First-principles data

ScBi2FeO6 (No. 146), (0001) biaxial strain, ε_∥ = +2%, ε_⊥ = 0 by DFT-PBEsol (remark: not the ground state) → largest spin moment on one atom 3.690 μB, energy relative to the unstrained cell 10.13 meV/atom, mean in-plane stress, positive in tension 5.912 GPa
Ca2MoCrO6 (No. 123) by PBE+U → largest spin moment on one atom 2.830 μB